First-principles data

[WC] ordered AgAl0.5Ga0.5ClBr3 [P1, #1] (remark: doubtful: it includes the strain energy of another functional's geometry): enthalpy of mixing ΔH_mix from the P1 end members AgGaClBr3 and AgAlClBr3 = 0.195 meV atom⁻¹